First-principles data

An In atom (bonded to 5 O; 2.73 Å from the defect) at interstitial H (charge +1; as a hydroxyl; nearest metals Zn at 2.3 Å, Ga at 2.5 Å, In at 2.7 Å, Zn at 2.8 Å and Ga at 3.0 Å) in amorphous mixed oxide of indium, gallium and zinc in the atomic proportions 1:2:1 was studied in HSE06 on r²SCAN geometries (remark: such values missed their lab check, which had only other elements; a learned potential made the glass; includes a lasting rearrangement of the glass), where its quadrupole coupling C_Q of ¹¹⁵In equals 187 MHz.
phosphorus-doped germanium (Fd-3m) with a substitutional dopant concentration of 8.1×10²⁰ cm⁻³ (1.85 at.%) (non-SOC calculation, ordered array of neutral impurities, host at its undoped r2SCAN lattice constants, conduction band edge defined at L) was studied in TASK on r²SCAN geometries (remark: the same calculation in HSE06 missed its lab check; the band edge that is followed isn't the host's outermost in this method), where its calculated change in the band gap on doping (between the host-like band edges) equals -0.081 eV.
Within r²SCAN+rVV10//rev-vdW-DF2, CHNC(CH$_{3}$)NC adsorbed on the Al/Co-terminated CoAl(110) surface (remark: the same calculation in rev-vdW-DF2 missed its lab check; the slab's lower magnetic state isn't used) is found to have a formation energy (against CH4(g), NH3(g) and H2(g)) of 5.26 eV.
Within ωB97M-V//ωB97X-D3(BJ), gaseous Mo(CO)4(PF3) (name: tetracarbonyl(trifluorophosphine)molybdenum) is found to have a change in the cation's energy on relaxing from the neutral's geometry of -0.39 eV and a change in the anion's energy on relaxing from the neutral's geometry of -0.24 eV.
Within r²SCAN + Boltzmann transport with a constant mean free path, Cu3Au-type HfRh$_{3}$ (structure optimized with r2SCAN) (remark: this method missed its lab check) is found to have an ordinary weak-field Hall coefficient at 295 K (negative if electron-like) of 1.37 ×10⁻¹⁰ m³/C.
Within optB88-vdW//rev-vdW-DF2, the reaction C2* → 2 C* on Rh(111) (remark: the same calculation in rev-vdW-DF2 missed its lab check) is found to have an activation barrier from the adsorbed reactant of 1.02 eV.
O* + NH$_{3}$* → OH* + NH$_{2}$* on Si-terminated NbSi$_{2}$(10$\bar{1}$2) was studied in optB88-vdW//rev-vdW-DF2 (remark: not checked against measurements; the surface itself rearranges), where its reaction energy (each species adsorbed separately) equals -0.08 eV.
Within harmonic transition-state theory on r²SCAN+rVV10//rev-vdW-DF2, c-[CH(O)CHCHCHCH]* + O* → c-[CCHCH(O)CHCH]* + OH* on W(110) (remark: the same calculation in rev-vdW-DF2 missed its lab check on barriers) is found to have a log10 of the forward rate constant in s⁻¹ (200 °C, per site at unit coverages) of -4.1, a log10 of the forward rate constant in s⁻¹ (300 °C, per site at unit coverages) of -1.1, a log10 of the forward rate constant in s⁻¹ (400 °C, per site at unit coverages) of 1.1 and a log10 of the backward rate constant in s⁻¹ (300 °C, per site at unit coverages) of 8.5.
Within r²SCAN+rVV10, substitutionally doped TiO$_{2}$ (α-PbO$_{2}$ prototype, 8 formula units) with Y occupying 2 of the Ti sites and Cl occupying 2 of the O sites (stress-free P$\bar{1}$ cell, most stable atomic arrangement found) (remark: not checked against measurements; the α-PbO2-type cell is probably only metastable; the α-PbO2-type cell is partly reconstructed; the α-PbO2-type cell's phonons weren't tested) is found to have a shortest lattice constant of 4.985 Å, a middle lattice constant of 5.057 Å, a longest lattice constant of 6.095 Å, a volume per formula unit of 37.55 Å³ and a largest displacement from an ideal site of 0.69 Å.
Interstitial Ir in diamond cubic Si (space group Fd-3m) (charge 0, spin 1/2, about Cs symmetry, nucleus: Si with 4 Si at 2.33 to 2.37 Å, 2.33 Å from the atom with the most spin) was studied in HSE06 (remark: the isotropic part lacks core polarization), where its principal ²⁹Si hyperfine value (smallest in size) equals 9.34 MHz, its principal ²⁹Si hyperfine value (middle in size) equals 9.45 MHz and its principal ²⁹Si hyperfine value (largest in size) equals 10.9 MHz.
gaseous SbF4⁻ (anion of: antimony tetrafluoride) was studied in ωB97M-V//ωB97X-D3(BJ), where its ground-state spin multiplicity equals 1.
Within r²SCAN on HSE06 geometries, a vacancy of N next to interstitial H in Si2N2O (space group Cmc21) (charge +1, spin 1/2, about C1 symmetry, nucleus: O with 2 Si at 1.60 to 1.66 Å, 1.6 Å from the atom with the most spin) (remark: this charge is never the stable one; in a test radical the isotropic part was over 25% off the all-electron value) is found to have an isotropic ¹⁷O hyperfine coupling a of -57.1 MHz and an axial ¹⁷O hyperfine coupling b (A∥ = a + 2b) of -4.83 MHz.
gaseous In(triaz) (triaz: 1,3-diisopropyltriazenido) was studied in PBE0-D3(BJ), where its dipole moment equals 0.22 D, its HOMO energy equals -5.70 eV, its calculated HOMO-LUMO gap equals 4.05 eV, its zero-point energy equals 532.3 kJ/mol, its standard entropy at 298 K equals 483 J/(mol K) and its harmonic wavenumber of the strongest infrared band equals 1426 cm-1.
The band of the Si-O stretch of O bonded to Hf and Si (the lower in wavenumber of 2 such; one mode per cell) at the reacting site after the step O-H* + O-Hf(C5H5)(NMe2)2* → (O)2Hf(C5H5)(NMe2)* + HNMe2 (earlier: HfCp(NMe2)3 binds at O-H and loses NMe2 as HNMe2) on amorphous SiO$_{2}$ surface model (OH coverage = 4.1 nm⁻²) (1.5 nm² supercell) was studied in rev-vdW-DF2 (remark: one small patch, and a learned potential made the glass; the product may have lower forms), where its mean length of the stretching bonds equals 1.632 Å.
Within HSE06 on r²SCAN+rVV10 geometries, P21/c ZrO$_{2}$ with 3.12% of the cations replaced by Ca, charge-balanced by O vacancies at 1.56% site concentration (coherent with the (111) plane of the polar phase at +1% biaxial strain, in its own most stable orientation, one SQS supercell (Zr$_{31}$CaO$_{63}$)) (remark: not checked against measurements) is found to have a highest filled level relative to the polar Pca21 film's (aligned at the anions) of -0.16 eV and a lowest empty level relative to the polar Pca21 film's (aligned at the anions) of -0.07 eV.
Within RPBE + defect scattering theory, B on Si's site in TaSi2 (space group P6222) (remark: not checked against measurements) is found to have a residual resistivity in the dilute limit (averaged over directions) of 4.82 μΩ cm per at.%.
a freestanding (100)-oriented antipolar Pbca HfO$_{2}$ thin film with a thickness of 6 cation layers (Miller indices refer to a 10.0 × 5.2 × 5.0 Å cell, 2 O per 26 Å² cell on each surface replaced by 2 F each) was studied in one-shot HSE06 on r²SCAN+rVV10 orbitals and geometries (remark: this method missed its lab check; the k-mesh can miss a band edge), where its ionisation energy (from the bulk band edge, mean of both faces) equals 8.65 eV.
An O atom (bonded to 5 Zn at 1.92 to 2.31 Å) in a-GaZnO (Ga:Zn = 1:5) (quenched, defect-free, sample ID 2) was studied in HSE06 on r²SCAN geometries (remark: such values missed their lab check; a learned potential made the glass), where its quadrupole coupling C_Q of ¹⁷O equals -1.67 MHz.
Within B3LYP-D4/C-PCM, the intermediate in the aqueous cleavage of the Si-O bond of Si(OH)2F-OSiH3 (a cluster model of SiO2) by water (helped by ethylenediamine) (3 further explicit waters, etchant at 1 mol/L, associative path; at this point: adduct) is found to have a Si-O distance (bond to the leaving group) of 1.780 Å.
tetragonal (P42/nmc) ZrO2 with Ca on 6.25% of the cation sites and W on 6.25% of the cation sites (stress-free, one quasi-random Zr28Ca2W2O64 cell) was studied in r²SCAN+rVV10 (remark: not checked against measurements), where its Hill bulk modulus equals 132 GPa and its Hill shear modulus equals 53 GPa.
Within PBE0-D3(BJ), the gas-phase reaction BMe2(OMe) → BMe(OMe) + Me (remark: not checked against measurements) is found to have a bond dissociation enthalpy at 298 K of 417.2 kJ/mol and a reaction entropy at 298 K and 1 bar of 163 J/(mol K).
dissociative electron attachment to gas-phase CoOI$_{2}$ yielding I⁻ and CoOI was studied in ωB97M-V//ωB97X-D3(BJ) (remark: not checked against measurements; a ground state's spin is unsure), where its thermochemical threshold energy at 0 K equals -2.32 eV.
Cl substituting for Al at the coincidence interface of Al3Sc(111) with N-terminated WC-type TaN(0001) (one solute atom per 0.87 nm², matched at 1:4 surface cells, rotated by 0°, TaN strained by -1.6% and -1.6%) was studied in r2SCAN (remark: this method missed its lab check; an idealized interface, with no sites tried inside the TaN; the fracture surfaces are metastable; the conductor would break within itself first), where its Rice-Wang change in the work of separation per solute atom (negative if embrittling) (solute on the Al3Sc fracture surface) equals -2.31 eV and its change in the work of separation per area (solute on the Al3Sc fracture surface) equals -0.43 J/m².
Within r²SCAN+rVV10, the reaction P-O + H2 → P-H + H-O of one molecule with one P-O bond in BPSG dielectric containing three boron and two phosphorus atoms per 14 silicon atoms (represented by Si$_{28}$B$_{6}$P$_{4}$O$_{75}$) (transition state of attack on P bonded to 4 O at one representative 1.56 Å bond, leaving O bonded to 1 P and 1 Si, 147° bond angle at that O) (remark: the glass is a bond-switching model; the highest of 2 saddles; the H passes by way of another atom; a higher saddle may lie on the way) is found to have a Bader charge of the attacked P of 3.69 e, a Bader charge of the leaving O of -1.60 e, a Bader charge of the molecule's attacking H of -0.42 e and a Bader charge of the transferred H of 0.44 e.
Within RPBE, the 80° asymmetrical (1 0 1)/(1 $\bar{1}$ 0) grain boundary of NiSi (MnP structure) (remark: not checked against measurements) is found to have a grain boundary energy of 0.98 J/m².
Within r²SCAN+rVV10, an m-ZrO$_{2}$ (001) slab in vacuum (P21/c, 8 cation layers) (after adsorption of 2 H$_{2}$O per 27 Å² on each of the two surfaces) (remark: not checked against measurements; sensitive to the arrangement of H) is found to have a magnitude of the difference between its faces' vacuum levels of 0.01 eV and a change in ionisation energy from the bare film (from the bulk band edge, mean of both faces) of -1.20 eV.
Within LAK on r²SCAN+rVV10 geometries, 2H-MoSe$_{2}$:Re (P63/mmc, [Re] = 5.0×10²⁰ cm⁻³, 3.12% of Mo sites) (neutral dopants periodically arranged in the layered bulk, cell fixed to the undoped r2SCAN+rVV10 one, spin-orbit interaction omitted) (remark: not checked against measurements) is found to have a magnetic moment per dopant of 0.74 μB, a magnetic moment on Re of 0.37 μB and a magnetic moment on Re's neighbors of 0.01 μB.
Within RPBE//rev-vdW-DF2, the bimolecular surface reaction of RuCl4 and AlH3 adsorbates to AlH3Cl and RuCl3 adsorbates on the (0001) face of ruthenium (remark: this method puts whole depositions too far uphill) is found to have a reaction energy (each species adsorbed separately) of -0.77 eV.
Al(CH$_{3}$)$_{3}$* dissociation into Al(CH$_{3}$)$_{2}$* and CH$_{3}$* on F-precovered Mo(110) (10.7 F/nm²) (1.12 nm² surface supercell) was studied in harmonic transition-state theory on RPBE//rev-vdW-DF2 (remark: the layer has a lower arrangement that the search missed; the saddle has no imaginary mode on a rigid slab; the layer rearranges into a higher form than its reference, and a lower one may exist; may be too fast, as any rise to the separated fragments isn't counted), where its log10 of the reaction probability per collision from the gas (300 °C, if the layer doesn't block it) equals -7.3.
Within LAK on r²SCAN geometries, an O atom (neighbours Ga at 1.84 Å (which has 3 O), Ga at 1.93 Å (5 O), Ga at 1.97 Å (4 O); 1.97 Å from the defect) at an O vacancy holding one H (charge 0; as H on metal; the missing O was bonded to 3 Ga; nearest metals Ga at 1.8 Å, Ga at 1.9 Å, Ga at 2.3 Å, Zn at 3.1 Å and Zn at 3.2 Å) in a-GaZnO (Ga:Zn = 1:1) (remark: a learned potential made the glass; this form is never the stable one in HSE06) is found to have a net s spin on the atom (in its PAW sphere) of 0.011 electrons and a net p spin on the atom (in its PAW sphere) of 0.133 electrons.
Within r2SCAN, a Zn atom (bonded to 4 O; to 5 O without the defect; 3.17 Å from the defect) at an O vacancy holding two H (charge 0; as two H on metals; the missing O was bonded to 3 In and 1 Zn; nearest metals In at 2.0 Å, In at 2.5 Å, Zn at 2.5 Å, In at 2.7 Å and In at 2.8 Å) in amorphous mixed oxide of indium, gallium and zinc in the atomic proportions 5:1:3 (remark: such values missed their lab check; a learned potential made the glass; includes a lasting rearrangement of the glass) is found to have a quadrupole coupling C_Q of ⁶⁷Zn of 26.0 MHz and a field-gradient asymmetry η of 0.29.
Within RPBE//rev-vdW-DF2, c-[CCHCHCHCH]* → CHCHCHCHC* on Ir(211) is found to have an activation barrier from the adsorbed reactant of 1.06 eV.